Computed values

DFT-LDA gives the (110) face of indium antimonide (6.9 Å film) an ionization energy of 4.8 eV. In the lab, the (110) surface of InSb (F-43m) shows an ionisation energy of 4.77 eV (single crystal, (110) face, 300 K, p-type, 5e14 cm-3, photoelectric emission).
RPBE predicts that the (11-20) surface of CoCu [P-6m2] (12.3 Å film) (remark: doubtful: it includes the strain energy of another functional's geometry) has a surface energy of 2.1 J/m².
DFT (PBEsol) predicts that CoPdSi2 [No. 4] has a density of states within about 0.2 eV of the Fermi level of 0.439 states/eV per atom.
DFT (PBEsol) gives β-mercury sulfide [No. 216] a lattice constant a of 5.894 Å, a density of 7.548 g/cm³, a mean distance to the nearest neighbour of 2.552 Å and a shortest distance between two atoms of 2.552 Å. Measurements on HgS (F-43m) find a = 5.853 Å (metacinnabar) and a density of 7.73 g/cm³ (β (black), powder).
DFT-LDA gives Bi2Te2Se [R-3m] a volume of 31 Å³ per atom.
HSE06+D3(BJ) predicts that a neutral Sn-site vacancy (VSn) (site 2 of 2) in MgCdSn2O6 [No. 8] (30-atom cell) has a calculated gap between filled and empty levels of 0.784 eV, a net spin moment of the cell of 4 μB and a largest spin moment on one atom of 0.909 μB.
hybrid DFT (HSE06) gives the (11-20) surface of In2AlSbAs2 [P3m1] (8.7 Å film) an electron affinity of 3.7 eV.
DFT-LDA predicts that a two-dimensional structure of GST124 [No. 160] (2 layers) has a cleavage energy of 0.4 J/m².